formula, space group, case, theory, energy of cleavage [J/m²]
NbS2, "P-6m2, No. 187", "ultrathin sheet, 3-layer-thick film", DFT-LDA, 0.3